Calculated properties

pristine (101) facet of anatase TiO2, S atom (bonded to H and C, and to Ti of the surface) of intact adsorbed MeSH, adsorbate coverage of 0.86 per nm² by PBEsol ΔSCF on r2SCAN+rVV10 geometries (remark: its lab check passed, but had no case like this) => core-level S 2p3/2 binding energy (from the vacuum level of the adsorbate-free surface, calibrated to one measured line) 169.21 eV
bare cubic TaN(100), distorted, S atom (in OS; bonded to O, and to Ta of the surface) of reacted SOCl2 (split into OS (on Ta) and 2 × Cl (on Ta)), coverage 0.65 per nm² by PBEsol ΔSCF on r2SCAN+rVV10 geometries (remark: its lab check passed, but had no case like this; the thin slab distorts; the surface is metastable, as it has a lower form; the slab is probably too thin, so it may be 0.4 eV off; other products may be lower) => core-level S 2p3/2 binding energy (from the Fermi level, calibrated to one measured line) 162.21 eV
α-cristobalite SiO2(101) with 2.4 OSiMe3 and 2.4 OH per nm², S atom (in F3S; bonded to 3 F, and to C of the surface) of reacted SF4 (split into CH3F3S (with CH3 from the slab, with no bond to the surface) and F (on Si)), coverage 0.61 per nm² by r2SCAN ΔSCF on r2SCAN+rVV10 geometries (remark: its lab check passed, but had no case like this; one of several forms of this termination; other products may be lower) => core-level S 2p3/2 binding energy (from the vacuum level of the adsorbate-free surface, calibrated to one measured line) 173.34 eV
amorphous HfO2 with 6.7 OH per nm², S atom (bonded to O of the surface) of adsorbed atomic S, coverage 0.84 per nm² by r2SCAN ΔSCF on r2SCAN+rVV10 geometries (remark: its lab check passed, but had no case like this; one small patch, and a learned potential made the glass; a bond of the surface opens) => core-level S 2p3/2 binding energy (from the vacuum level of the adsorbate-free surface, calibrated to one measured line) 167.25 eV